Computed values

| crystal | space group | system | functional | remark | result |
|---|---|---|---|---|---|
| cubic Y₄Sb₂Te₃ | P-43m | - | DFT-r2SCAN | - | volumetric mass density 4.405 g/cm3; ⟨dNN⟩ 3.021 angstrom; unit cell dimension a 7.180 angstrom; average of the 4 shortest interatomic distances from the Sb site 3.109 angstrom |
| trigonal Si₂CGe | P3m1 | at 8 GPa | GFN1-xTB (tight binding) | doubtful: it relaxed to a cell whose proportions differ from the given one's by over 8% | electronic density of states near the Fermi level (within about 0.2 eV) 0.103 states/eV per atom |
| La3LuO6 | R-3 | - | SevenNet-0 (machine-learned potential) | without LO-TO splitting | highest phonon wavenumber at q = 0 (without LO–TO splitting) 541 1/cm |
| trigonal tellurium | - | - | PBE+D3 | - | relative total energy (P3121 phase taken as zero) 0.00 meV atom⁻¹ |